{"formula": "La4Pd10In21", "sg": "C2/m", "case": "(20-1) surface, ending in In over In and La", "xc": "r²SCAN", "tensile surface stress averaged over directions [N/m]": 0.8}
{"formula": "ScTi2N", "sg": "Cmmm", "case": "(110) surface, ending in half a plane of Sc over Ti", "xc": "r²SCAN", "tensile surface stress averaged over directions [N/m]": 0.8}
{"formula": "Sc2 Y1", "sg": "C2/m, no. 12", "case": "(20-1) face, Y termination above 2 Sc", "xc": "r²SCAN", "tensile surface stress averaged over directions [N/m]": 0.5}
{"formula": "Co1 Mn3", "sg": "Immm, no. 71", "case": "(112) face, Co1 Mn3 termination above Co1 Mn3", "xc": "r²SCAN", "tensile surface stress averaged over directions [N/m]": 1.0}
{"formula": "Ce1 Ru2 Si2", "sg": "I4/mmm, no. 139", "case": "(001) face, half a plane of Ce termination above Si", "xc": "r²SCAN", "tensile surface stress averaged over directions [N/m]": 0.1}
{"formula": "Ni2 Sn1 Tb2", "sg": "P4/mbm, no. 127", "case": "(201) face, Ni termination above Tb", "xc": "r²SCAN", "tensile surface stress averaged over directions [N/m]": 1.2}
{"formula": "CrN2", "sg": "P63/mmc", "case": "(10-12) surface, ending in CrN2 over CrN2", "xc": "r²SCAN", "tensile surface stress averaged over directions [N/m]": 2.4}
{"formula": "Ir1 Si1 Tb1", "sg": "Pnma, no. 62", "case": "(101) face, Tb2Si termination above Ir", "xc": "r²SCAN", "tensile surface stress averaged over directions [N/m]": 1.5}
{"formula": "Ni3Sn-type La3Al", "sg": "P63/mmc", "case": "(0001) surface, ending in La3Al over La3Al", "xc": "r²SCAN", "tensile surface stress averaged over directions [N/m]": 1.1}
{"formula": "Bi2CuSnS5", "sg": "Cmc21", "case": "(100) surface, ending in Bi2CuSnS5 over Bi2CuSnS5", "xc": "r²SCAN", "tensile surface stress averaged over directions [N/m]": 0.5}
{"formula": "Fe2 Si2 Y1", "sg": "I4/mmm, no. 139", "case": "(001) face, half a plane of Y termination above Si", "xc": "r²SCAN", "tensile surface stress averaged over directions [N/m]": 1.8}
{"formula": "Mn3Si", "sg": "Pmmn", "case": "(010) surface, ending in half a plane of Mn over MnSi", "xc": "r²SCAN", "tensile surface stress averaged over directions [N/m]": 1.1}
{"formula": "VAs2", "sg": "C2/m", "case": "(20-1) surface, ending in As over As and V", "xc": "r²SCAN", "tensile surface stress averaged over directions [N/m]": 1.0}
{"formula": "H3 I1 Sr2", "sg": "P-3m1, no. 164", "case": "(10-11) face, half a plane of H termination above H and Sr2I", "xc": "r²SCAN", "tensile surface stress averaged over directions [N/m]": 0.2}
{"formula": "lead(II) selenide", "sg": "Pm-3m, no. 221", "case": "(110) face, PbSe termination above PbSe", "xc": "r²SCAN+rVV10", "tensile surface stress averaged over directions [N/m]": 0.5}
{"formula": "Rb2TiBr6", "sg": "Fm-3m", "case": "(331) surface, ending in 2 Br (out of RbBr3) over RbBr (out of RbBr3) and Ti", "xc": "r²SCAN+rVV10", "tensile surface stress averaged over directions [N/m]": 0.0}
{"formula": "YRu3B2", "sg": "P6/mmm", "case": "(11-20) surface, ending in half a plane of Ru over YRuB2", "xc": "r²SCAN", "tensile surface stress averaged over directions [N/m]": 1.1}
{"formula": "mercury(II) hydroxide fluoride", "sg": "P2_12_12_1, no. 19", "case": "(100) face, H termination above O, F and 2 Hg", "xc": "r²SCAN", "tensile surface stress averaged over directions [N/m]": 0.2}
{"formula": "BaMn2As2", "sg": "I4/mmm", "case": "(101) surface, ending in As over Mn", "xc": "r²SCAN", "tensile surface stress averaged over directions [N/m]": -0.2}
{"formula": "La3InTe2", "sg": "Immm", "case": "(001) surface, ending in LaTe over LaIn", "xc": "r²SCAN+rVV10", "tensile surface stress averaged over directions [N/m]": 0.3}
{"formula": "Ca2 Ge1 Pd6", "sg": "C2/m, no. 12", "case": "(001) face, 3 Pd termination above Ca", "xc": "r²SCAN", "tensile surface stress averaged over directions [N/m]": 1.1}
{"formula": "Ag3AuF12", "sg": "P-1", "case": "(1-10) surface, ending in F over F and F", "xc": "r²SCAN", "tensile surface stress averaged over directions [N/m]": 0.6}
{"formula": "Ge2 Ir1 La1", "sg": "Cmcm, no. 63", "case": "(110) face, La termination above Ge", "xc": "r²SCAN", "tensile surface stress averaged over directions [N/m]": 1.5}
{"formula": "Se1 Te1", "sg": "I4/mmm, no. 139", "case": "(110) face, Se1 Te1 termination above Se1 Te1", "xc": "r²SCAN+rVV10", "tensile surface stress averaged over directions [N/m]": 0.6}
{"formula": "Sc2 Zn3", "sg": "Cmcm, no. 63", "case": "(021) face, Zn termination above Sc", "xc": "r²SCAN", "tensile surface stress averaged over directions [N/m]": 0.9}
{"formula": "Al4 Y5", "sg": "C2/m, no. 12", "case": "(100) face, Y termination above Al", "xc": "r²SCAN", "tensile surface stress averaged over directions [N/m]": 0.8}
{"formula": "Al1 N1 Ti3", "sg": "Cmcm, no. 63", "case": "(130) face, Al termination above 3 Ti", "xc": "r²SCAN", "tensile surface stress averaged over directions [N/m]": 1.7}
{"formula": "Mo2 O6 V1", "sg": "P4_2/mnm, no. 136", "case": "(100) face, 3 O termination above VMo2", "xc": "r²SCAN", "tensile surface stress averaged over directions [N/m]": -0.6}
{"formula": "Cd2 Se1 Te1", "sg": "I-42d, no. 122", "case": "(001) face, half a plane of Cd termination above TeSe", "xc": "r²SCAN+rVV10", "tensile surface stress averaged over directions [N/m]": 0.1}
{"formula": "Ge1 Hg2 O4", "sg": "Fddd, no. 70", "case": "(010) face, 2 O termination above Hg", "xc": "r²SCAN", "tensile surface stress averaged over directions [N/m]": 1.0}
{"formula": "Ba1 Ge1 Pt1", "sg": "P2_13, no. 198", "case": "(100) face, Pt termination above Ba", "xc": "r²SCAN", "tensile surface stress averaged over directions [N/m]": -0.2}
{"formula": "Mg2 Pt1 Si1", "sg": "P6_3/mmc, no. 194", "case": "(10-10) face, half a plane of Si termination above Mg2Pt", "xc": "r²SCAN", "tensile surface stress averaged over directions [N/m]": 2.2}